| compound | space group | case | theory | result |
|---|---|---|---|---|
| Mn2AlSi | - | (100) film, about 8 Å thick (on the ordered crystal's own axes), with Zn for the outermost Al | DFT (r2SCAN) | computed band gap 0.00 eV |
| tetragonal LaBiO₂Br₂ | P4mm | - | r2SCAN+D3(BJ) | volume 20.9 Å³/atom |
| trigonal Pt₂Ni₃Sn₄ | P3m1 | neutral tin-on-platinum antisite defect (8-fold site), 36-atom cell, from the pure elements | DFT-PBEsol | defect formation energy 1.62 eV |
| tetragonal Y₂Pd₄CuGa₃ | P-4m2 | neutral copper-on-gallium antisite defect (5-fold site), 40-atom cell | HISS | density of states within about 0.4 eV of the Fermi level 0.381 states/eV per atom |